{"formula": "TaPd₂Cu (1 0 0)", "sg": "I4/mmm, #139", "case": "3.8 Å slab", "xc": "r²SCAN", "surface energy per unit area [J m-2]": 2.25}
{"formula": "Hf₂Zr₂CN", "sg": "Cmmm, #65", "xc": "r²SCAN", "theoretical VBM–CBM gap [eV]": 0.00}
{"formula": "V2Mo13", "sg": "P-1", "case": "(110) surface, 8.3 Å film", "xc": "r²SCAN+SOC", "electron work function [eV]": 3.73}
{"formula": "Fr₂NaAlCl₆ (1 1 0)", "sg": "Fm-3m, #225", "case": "14.6 Å slab", "xc": "sX-LDA", "theoretical VBM–CBM gap [eV]": 4.45}
{"formula": "nickel", "xc": "LDA", "total magnetic moment per atom [μ_B/atom]": 0.59, "experimental value": "saturation moment per atom = 0.61 μB (fcc)"}
{"formula": "Ta₆Cr₅Mn (0 0 1)", "sg": "Immm, #71", "case": "6.5 Å slab", "xc": "r²SCAN", "theoretical VBM–CBM gap [eV]": 0.00}
{"formula": "LaTaSi3", "case": "(11-20) film, about 9 Å thick (on the ordered crystal's own axes), with Ga for the outermost Si", "xc": "PBEsol", "mean nearest-neighbour (NN) spacing [angstrom]": 2.630, "z_max − z_min of the atomic positions [angstrom]": 9.018, "substituent–host nearest-neighbor distance in the film [angstrom]": 2.580}
{"formula": "Pb₃CdSnS₅ (11-20)", "sg": "R3m, #160", "case": "6.1 Å slab", "xc": "r²SCAN", "mean nearest-neighbour (NN) spacing [angstrom]": 2.587, "geometric slab thickness excluding atomic radii [angstrom]": 4.217, "shortest interatomic distance d_min [angstrom]": 2.374}
{"formula": "Sc₃GaN₄ (0 1 0)", "sg": "C2/m, #12", "case": "4.7 Å slab", "xc": "HSE12+SOC", "theoretical smallest valence-to-conduction band gap at the same k-point [eV]": 1.802}
{"formula": "Ta₂Nb₂Ru", "sg": "I4/mmm, #139", "xc": "HSE06", "mean density of states in a window of roughly ±0.4 eV centred on EF [states/eV per atom]": 0.485}
{"formula": "In3Ga2P2Sb3", "sg": "R3m", "case": "(11-20) surface, 8.6 Å film", "xc": "HISS+SOC", "E_vac − E_CBM [eV]": 3.73}
{"formula": "Ca₂Pd₃Sb₄", "sg": "I4/mmm, #139", "case": "neutral interstitial Pd, 36-atom simulation cell", "xc": "OFR2", "mean density of states in a window of roughly ±0.4 eV centred on EF [states/eV per atom]": 0.390}
{"formula": "V₃Ga₂C", "sg": "P4₁32, #213", "case": "Si atom occupying a Ga lattice site, substituted fraction x = 1/8", "xc": "r²SCAN", "unit-cell edge length a [angstrom]": 6.588, "⟨d⟩ from the doped site to its 12 NNs [angstrom]": 2.650, "volume change per atom [%]": -0.707}
{"formula": "La₂AsSb", "sg": "R-3m, #166", "case": "Se atom occupying an As lattice site, substituted fraction x = 1/7", "xc": "HSE06", "remark": "doubtful: the average over energy may be far from the value at the Fermi level itself, and can even change the other way", "mean density of states in a window of roughly ±0.4 eV centred on EF [states/eV per atom]": 0.127}
{"formula": "Pd₆Ag₅Bi", "sg": "Cmmm, #65", "xc": "PBEsol", "mean density of states in a window of roughly ±0.4 eV centred on EF [states/eV per atom]": 0.353, "shear modulus (VRH average) [GPa]": 43.93, "polycrystalline Young's modulus (Hill) [GPa]": 120.0, "Poisson's ratio from the Hill-averaged bulk and shear moduli": 0.366, "longitudinal sound velocity vl (polycrystalline) [km/s]": 4.175, "transverse elastic wave velocity in the polycrystal [km/s]": 1.921}
{"formula": "La₄YCu₅", "sg": "P4/mmm, #123", "xc": "r²SCAN", "theoretical VBM–CBM gap [eV]": 0.00}
{"formula": "MgCdSeTe", "sg": "R3m, #160", "xc": "PBEsol", "remark": "without LO-TO splitting", "ω_max(Γ) [cm⁻¹]": 245}
{"formula": "Ir₅Rh₂Co₇", "sg": "P3m1, #156", "xc": "MACE-MPA-0 (machine-learned potential)", "bulk modulus K [GPa]": 275}
{"formula": "V₂MnBr₆", "sg": "C2/m, #12", "case": "free-standing 2D crystal, 1L", "xc": "SOGGA", "remark": "not the ground state", "largest local magnetic moment (spin contribution) [μB]": 4.428}
{"formula": "MgNi3PdAg4", "sg": "Imm2", "xc": "SevenNet-l3i5 (machine-learned potential)", "bulk modulus K [GPa]": 120}
{"formula": "CaAg2TeSe4", "sg": "Imma", "case": "(110) surface, 14.1 Å film", "xc": "PBEsol", "mean density of states in a window of roughly ±0.2 eV centred on EF [states/eV per atom]": 0.342}
{"formula": "LaZr₂NiN₄", "sg": "Cmcm, #63", "xc": "r²SCAN", "mean density of states in a window of roughly ±0.4 eV centred on EF [states/eV per atom]": 0.359}
{"formula": "Rh3In", "sg": "Pmmn", "case": "(100) surface, 4.5 Å film", "xc": "PBEsol", "surface energy per unit area [J m-2]": 1.56}
{"formula": "RaPdO₂", "sg": "Cmcm, #63", "case": "neutral vacancy on the O sublattice, 32-atom simulation cell", "xc": "HSE06", "theoretical energy of the lowest unoccupied state relative to the highest occupied state [eV]": 1.449}